CaYNi in #63 was studied in r2SCAN meta-GGA, where its Im ε_inter at ħω = 3 eV equals 6.9 and its Im ε_inter at ħω = 5 eV equals 3.5. Sr₃ScHf₂As₆ in #12 was studied in r²SCAN+rVV10, where its Im ε_inter at ħω = 0.5 eV equals 15, its Im ε_inter at ħω = 0.75 eV equals 10, its Im ε_inter at ħω = 1 eV equals 5.7, its Im ε_inter at ħω = 1.25 eV equals 12, its Im ε_inter at ħω = 1.5 eV equals 12 and its Im ε_inter at ħω = 2 eV equals 12. RhPt₂Ag in #123 was studied in r2SCAN meta-GGA, where its Im ε_inter at ħω = 0.5 eV equals 91, its Im ε_inter at ħω = 0.75 eV equals 83, its Im ε_inter at ħω = 1 eV equals 58, its Im ε_inter at ħω = 1.25 eV equals 46, its Im ε_inter at ħω = 1.5 eV equals 37 and its Im ε_inter at ħω = 2 eV equals 24. Sc₄Rh₂PtAu in #166 was studied in r2SCAN meta-GGA, where its Im ε_inter at ħω = 3 eV equals 6.2 and its Im ε_inter at ħω = 5 eV equals 11. Within r2SCAN meta-GGA, Nb₂Ru₅AlSi₂ in #127 is found to have an Im ε_inter at ħω = 0.5 eV of 13, an Im ε_inter at ħω = 0.75 eV of 24, an Im ε_inter at ħω = 1 eV of 30, an Im ε_inter at ħω = 1.25 eV of 28, an Im ε_inter at ħω = 1.5 eV of 33 and an Im ε_inter at ħω = 2 eV of 24. CoPd2 in I4/mmm was studied in r2SCAN meta-GGA, where its Im ε_inter at ħω = 0.5 eV equals 71, its Im ε_inter at ħω = 0.75 eV equals 42, its Im ε_inter at ħω = 1 eV equals 33, its Im ε_inter at ħω = 1.25 eV equals 32, its Im ε_inter at ħω = 1.5 eV equals 32 and its Im ε_inter at ħω = 2 eV equals 21. Y₄PtIn₁₂ in #229 was studied in r2SCAN meta-GGA, where its Im ε_inter at ħω = 0.5 eV equals 116, its Im ε_inter at ħω = 0.75 eV equals 62, its Im ε_inter at ħω = 1 eV equals 63, its Im ε_inter at ħω = 1.25 eV equals 43, its Im ε_inter at ħω = 1.5 eV equals 29 and its Im ε_inter at ħω = 2 eV equals 29. La₃Pd₇Ge₂ in #139 was studied in r2SCAN meta-GGA, where its Im ε_inter at ħω = 0.5 eV equals 54, its Im ε_inter at ħω = 0.75 eV equals 21, its Im ε_inter at ħω = 1 eV equals 15, its Im ε_inter at ħω = 1.25 eV equals 18, its Im ε_inter at ħω = 1.5 eV equals 19 and its Im ε_inter at ħω = 2 eV equals 17. Within r2SCAN meta-GGA, Mn₄CoIrSi₂ in #115 is found to have an Im ε_inter at ħω = 3 eV of 19 and an Im ε_inter at ħω = 5 eV of 8.6. Zr2TaPd in P4/mmm was studied in r2SCAN meta-GGA, where its Im ε_inter at ħω = 3 eV equals 11 and its Im ε_inter at ħω = 5 eV equals 9.3. NiZnGa in #47 was studied in r2SCAN meta-GGA, where its Im ε_inter at ħω = 3 eV equals 13 and its Im ε_inter at ħω = 5 eV equals 8.2. ScZr2 in C2/m was studied in r2SCAN meta-GGA, where its Im ε_inter at ħω = 0.5 eV equals 60, its Im ε_inter at ħω = 0.75 eV equals 57, its Im ε_inter at ħω = 1 eV equals 40, its Im ε_inter at ħω = 1.25 eV equals 31, its Im ε_inter at ħω = 1.5 eV equals 28 and its Im ε_inter at ħω = 2 eV equals 27.